DFT results

With r2SCAN, we obtain for the CdLuNi<sub>4</sub>(111) surface [F-43m] (Cd termination above Ni) a work function of 4.45 eV.
With r2SCAN with HSE06 band edges, we obtain for Sb-site Si in Ba<sub>4</sub>NaO<sub>12</sub>Sb<sub>3</sub> [Im-3m] (remark: further charges may be stable) a full width at half maximum of the emission band at 300 K for electron capture at charge 0 of 0.73 eV.